Simulation summary

Within r²SCAN, tetragonal Zr6Sn2O (space group P4/mnc) is found to have a bulk modulus K of 123 GPa.